At the rev-vdW-DF2 level, 1,3-CHD_ads → cyclo[CH2CHCHCHCHCH]_ads + H_ads on the (10-11) facet of Ru (chd: 1,3-cyclohexadiene) (remark: not checked against measurements) shows a reaction energy (each species adsorbed separately) of -0.67 eV.